When the reaction Mo(NMe2)4 → Mo(NMe2)3* + NMe2* (Mo(NMe2)4 = tetrakis(dimethylamido)molybdenum) at a full inhibitor layer of aniline (bound by aniline → C6H6N* + ½ H2; 2.7 per nm²) on bare W(110) (1.48 nm² cell, gas at 10 Pa) is calculated with transition-state theory on optB88-vdW//r²SCAN+rVV10 (remark: not checked against measurements; from a constrained structure, not a true saddle; its electronic state is in doubt; with estimated vibrations), the log10 of the rate constant of the reaction from the adsorbed state in s⁻¹ (250 °C) is -31.3.